formula  symmetry  case  theory  remark  result
aqueous-phase reaction of HF and H3O⁺ with the Si cluster model SiH2F-SiH3 that breaks the Si–Si bond  -  alternative to the most favorable pathway found, direct with no intermediate adduct, 3 additional explicit H₂O, 1 M preformed etchant complex  LC-ωPBE-D3(BJ)/SMD//B3LYP-D4  this method missed its lab check  ΔG‡ at 25 °C (maximum rise in G from the reactants or any prior minimum) 135.3 kJ mol⁻¹
α-alumina  No. 167  N_O-Mg_Al, charge +1, spin 1/2, about C1 symmetry, nucleus: O with 1 N at 1.42 Å, 1 Mg at 1.95 Å and 2 Al at 1.97 to 2.15 Å, 1.42 Å from the atom with the most spin  r2SCAN on HSE06 geometries  -  CQ(¹⁷O) -13.5 MHz; atomic spin population (Voronoi partitioning) 0.093 electrons
single In adatom at a triangular-microfacet step edge (B step) on the (0001) face of Hf  -  -  transition-state theory on r2SCAN+rVV10 with PBEsol's prefactor  this method missed its lab check on barriers; the slab's magnetism may be an artefact; the prefactor is assumed, and may be tenfold off  interlayer mass-transport rate per path, exchange mechanism, downward, at 25 °C 3.5e+06 s⁻¹; interlayer mass-transport rate per path, exchange mechanism, downward, at 100 °C 5.2e+07 s⁻¹; interlayer mass-transport rate per path, exchange mechanism, downward, at 250 °C 1.1e+09 s⁻¹; interlayer mass-transport rate per path, exchange mechanism, downward, at 400 °C 6.3e+09 s⁻¹
HfO2(-111) (monoclinic, clean surface)  -  F atom (in F4Ta; bonded to Ta, and to Hf of the surface; F-Ta 2.00 Å, F-surface Hf 2.20 Å) of reacted TaF5 (split into F4Ta (on Hf and O) and F (on Hf)), surface concentration Γ = 0.76 nm⁻²  r2SCAN on r2SCAN+rVV10 geometries  other products may be lower  F Bader charge (ground state) -0.71 e; F Bader charge (core-hole state, incl. hole charge) 0.01 e; Bader electrons gained by the adsorbate upon core-hole creation (overestimates the charge transfer) 0.28
GeSe with an amorphous structure  -  reaction Ge-Ge + HF → Ge-F + H-Ge of one molecule with one Ge-Ge bond, at one 2.59 Å bond picked for a low transition state, with the attacked Ge bonded to 2 Se and 1 Ge, and the leaving Ge to 3 Se and 1 Ge at angles of 107°, 116° and 122° to the bond, with the molecule beside it, before it reacts  r2SCAN+rVV10  a learned potential made the glass  partial charge of the attacked germanium from Bader analysis 0.60 e; net Bader charge on the departing Ge 0.65 e; Bader charge on the F atom of the molecule -0.81 e; Bader effective charge of the H atom that undergoes transfer 0.69 e
near-interface O vacancy with added NH, for a-La2O3 on a-SiO2  -  distance from interface 1 into the amorphous La2O3: 0.5 Å  HISS  one site in one model; a nearby site is lower; a lower state of another sort isn't counted; a lower structure may be missing; the passivant doesn't stay bonded at the defect; includes a wider rearrangement of the stack; an unsure charge correction; its depth differs with its charge; not checked against measurements  E_bind(NH) (relative to the isolated radical, Fermi energy at the VBM of amorphous La2O3, positive if exothermic) 13.03 eV
O vacancy in the near-interface region of SiO2 on strained Si0.75Ge0.25(001) (matched to Si)  -  5.7 Å into the amorphous SiO2 from interface 1, total charge 0, reaction: Si-Si + HCl → Si-Cl + H-Si  HISS  one path at one site in one model; an end point may not be fully relaxed; may include a change elsewhere in the stack; more than one step, with one saddle converged; the reactants have a lower arrangement; not checked against measurements  forward activation energy 1.43 eV
reaction Al(CH3)3* → Al(CH3)2* + CH3* on Al/Co-terminated CoAl(110) precovered with 6.6 CH3 per nm²  -  surface cell area 0.91 nm²  RPBE//rev-vdW-DF2  this method puts whole depositions too far uphill; the layer rearranges into a higher form than its reference, and a lower one may exist; an adsorbed state may be short-lived  reaction energy relative to isolated adsorbed species, without coadsorbate interactions 1.16 eV
5.9 HF nm⁻² on initially bare Si(111) with the (2×2) adatom–rest-atom reconstruction  -  removal of one surface atom as SiF3(g), 1.53 nm² surface cell  rev-vdW-DF2//r2SCAN+rVV10  not checked against measurements; a rebuilt layer, which a real surface needn't reach; an upper bound  ΔE_removal at the most favorable site found, with any ligands drawn from the surface 3.21 eV
Si dangling bond (backed by three C) with the Si replaced by N, near the interface of SiO2 on 4H-SiC(11-20)  -  distance 0.8 Å from interface 2 into 4H-SiC  HSE06  one site in one model; this method missed its lab check  Fermi level above the 4H-SiC VBM at which charge states +1 and 0 have equal formation energy 0.99 eV
amorphous Ga-Zn oxide (Ga:Zn = 5:1)  -  Zn atom (bonded to 4 O; 3.36 Å from the defect) at interstitial H (charge +1; as a hydroxyl; nearest metals Ga at 2.4 Å, Ga at 2.4 Å, Ga at 2.8 Å, Ga at 3.0 Å and Ga at 3.1 Å)  r2SCAN  not checked against measurements; a learned potential made the glass; without the cell's charged background, about 0.2 eV higher per unit of positive charge; with the core hole its sign may differ  initial-state Zn 1s binding energy relative to the average for zinc in the defect-free film -0.07 eV; initial-state zinc 1s core-electron binding energy minus that of the same atom without the defect 0.06 eV
Si3H8* → SiH3SiH2SiH2* + H* step on Si-terminated CoSi2(111) at a CH2CHCH2 precoverage of 6.3 nm⁻²  -  surface cell area 1.12 nm²  rev-vdW-DF2  this method missed its lab check on clean surfaces' barriers; the surface itself rearranges; the layer rearranges into a higher form than its reference, and a lower one may exist; an adsorbed state may be short-lived; the barrier may be too high, as the path starts above the reactants' lowest state; the search may have missed a lower arrangement of the layer; a lower path may have been missed; only an estimate, as no saddle converged  reverse reaction barrier with respect to separately adsorbed products 0.49 eV
decomposition of AlI3* to AlI2* + I* over aluminum-terminated Al3Ta(110) with preadsorbed bromine (7.2 atoms/nm²)  -  surface cell area 1.4 nm²  RPBE//rev-vdW-DF2  the surface itself rearranges; the layer rearranges into a lower form than its reference; an adsorbed state may be short-lived; the layer has a lower arrangement that the search missed; counts from the reactant's rearranged layer; may include a further rebuilding of the surface  Ea from the adsorbed reactant 0.98 eV
decomposition of NbI5* to NbI4* + I* over silicon-terminated NbSi2(10-12) with preadsorbed hydrogen (9.8 atoms/nm²)  -  surface cell area 1.53 nm²  RPBE//rev-vdW-DF2  the surface itself rearranges; the layer rearranges into a higher form than its reference, and a lower one may exist  Ea from the adsorbed reactant 0.14 eV; ΔETS relative to the clean surface (gas-phase reference for both) 1.35 eV
reaction MnI(CO)3(g) + e⁻ → Mn(CO)3(g) + I⁻(g)  -  -  CCSD(T)//ωB97X-D3(BJ)  not checked against measurements; some of this molecule's thresholds have a large triples correction; a ground state's spin is unsure; spin-contaminated  thermochemical threshold at 0 K 0.36 eV
A-lanthanum oxide  -  Ti_La defect, spin-polarized, total moment 1 μB at charge state 0 and 0 μB at charge state -1, not the lowest-energy structure but a metastable one at charge state 0  r2SCAN  the spin is unsure; one vibration describes it poorly; the host also self-traps holes; from an extrapolated curve; such barriers missed their lab check, and real ones can be far lower  Marcus-theory energy barrier to hole capture, initial charge -1 1.77 eV
OsAl  No. 221  phosphorus trapped by the osmium vacancy  PBEsol on rescaled r2SCAN geometries  not checked against measurements  common logarithm of the vacancy content per matrix atom that puts half of the P in P–vacancy complexes at 100 °C -68.1; common logarithm of the vacancy content per matrix atom that puts half of the P in P–vacancy complexes at 400 °C -38.4; common logarithm of the vacancy content per matrix atom that puts half of the P in P–vacancy complexes at 800 °C -24.6
interfacial Zr in a coherent heterostructure of Cu(111) and two h-BN layers  -  area per solute 0.66 nm², supercell with 1:1 surface cells, rotation angle 0°, in-plane strains in BN of 0.7% and 0.7%  r2SCAN+rVV10  not checked against measurements; an idealized interface, with no sites tried inside the BN; includes a transfer of charge that parted faces wouldn't have  free-surface segregation energy of a solute from a substitutional site in bulk Cu to the BN fracture surface (negative if bound) 4.29 eV
elementary step MoF5(ads) + Si(ads) → MoF4(ads) + SiF(ads) on Si-terminated Mo3Si(110) at a precoverage of 8.9 Si nm⁻²  -  surface cell area 1.35 nm²  harmonic transition-state theory on RPBE//rev-vdW-DF2  only an estimate, as no saddle converged; may be too fast, as any rise to the separated fragments isn't counted  log10 of the forward reaction rate per site in s⁻¹ at unit coverages and 200 °C 11.7; log10 of the forward reaction rate per site in s⁻¹ at unit coverages and 300 °C 12.0; log10 of the forward reaction rate per site in s⁻¹ at unit coverages and 400 °C 12.3
Si(CH3)2(NH2)-NHSiH3 + HF2⁻ + NH4⁺ in water, first intermediate of Si-N bond cleavage (cluster model of SiCN)  -  3 further explicit waters, etchant at 1 mol/L, its parts already together, associative path; at this point: adduct  B3LYP-D4/C-PCM  -  Si(central)–N(leaving) bond length 1.761 Å; Si–F distance to the incoming group 1.756 Å; ∠(new ligand–central atom–leaving group) 89 deg
amorphous InZnO_x (In/Zn = 2/1)  -  O atom (bonded to 3 In; 2.77 Å from the defect) at an O vacancy holding two H (charge 0; as two H on metals; the missing O was bonded to 2 In and 2 Zn; nearest metals Zn at 2.1 Å, In at 2.3 Å, In at 2.5 Å, In at 3.0 Å and Zn at 3.3 Å)  r2SCAN  such values missed their lab check; a learned potential made the glass; includes a lasting rearrangement of the glass  ¹⁷O QCC (C_Q) 4.98 MHz; ηQ 0.86
reaction 5 MoF5(g) + 34/3 SiH3CH3(g) → Mo5Si3(s) + 25/3 SiF3CH3(g) + 31/2 H2(g) + 3 CH4(g)  -  -  rev-vdW-DF2  this method missed its lab check, putting depositions too far uphill  reaction energy (electronic) -35.51 eV; free energy change of the reaction at 200 °C, 1 bar of each gas -39.47 eV; free energy change of the reaction at 300 °C, 1 bar of each gas -40.24 eV; free energy change of the reaction at 400 °C, 1 bar of each gas -41.05 eV
the aqueous conversion of [CeF4(H2O)3]⁻ (distorted capped trigonal prismatic, doublet) to [CeF4(H2O)2]⁻ (octahedral, doublet)  -  balanced by liquid water  PBE0-D3(BJ)/SMD//B3LYP-D4 with no outer waters  not checked against measurements  change in standard Gibbs free energy at 25 °C -13.3 kJ mol⁻¹
HZO  No. 7  H_i-Y_Zr, polar orthorhombic phase, Hf and Zr in alternate (001) planes, charge -1, spin 1/2, about C1 symmetry, nucleus: Y with 7 O at 2.15 to 2.36 Å and 1 H at 2.69 Å, part of the defect, 5.09 Å from the atom with the most spin  PBEsol on HSE06 geometries  this charge is never the stable one  atomic spin population (Voronoi partitioning) 0.004 electrons